Calculated properties

Crystal & Space group & Case & Theory & Remark & Result \\
\hline
In$_{2}$SbGaAlAs$_{5}$ & Cm & +4.5% uniaxial strain along [001] & r2SCAN & - & longest Al bond length in the first coordination shell 2.521 Å; strain averaged over the two transverse directions -1.588 % \\
InAlBP$_{3}$ & Cm & -1.2% uniaxial strain along [010] & PBEsol & - & longest Al bond length in the first coordination shell 2.372 Å; strain averaged over the two transverse directions 0.224 % \\
Al4SiC4 & P63mc & +0.75% uniaxial strain along [11-20] & r2SCAN & doubtful: a label or description may not fit the structure that was computed & longest Al bond length in the first coordination shell 2.156 Å \\
Ni$_{2}$Al & Cmc2$_{1}$ & - & r2SCAN & - & longest Al bond length in the first coordination shell 2.582 Å \\
InAl$_{4}$P$_{3}$As$_{2}$ & Imm2 & -2.4% biaxial strain in the (001) plane & HSE06 & - & longest Al bond length in the first coordination shell 2.442 Å; perpendicular strain ε$_{⊥}$ along the (001) normal 2.325 % \\
Ta$_{3}$Mn$_{3}$Ir$_{3}$Al$_{2}$Tl & Imm2 & -0.75% biaxial strain in the (001) plane & r2SCAN & - & longest Al bond length in the first coordination shell 2.639 Å; perpendicular strain ε$_{⊥}$ along the (001) normal 0.704 % \\
AlNbO4 & Cmmm & +1% biaxial strain in the (100) plane & HSE06 & - & longest Al bond length in the first coordination shell 1.978 Å; perpendicular strain ε$_{⊥}$ along the (100) normal -0.198 % \\
Al$_{3}$GaSb$_{2}$Bi$_{2}$ & Fmm2 & -1% uniaxial strain along [010] & HSE06 & - & longest Al bond length in the first coordination shell 2.732 Å; strain averaged over the two transverse directions 0.238 % \\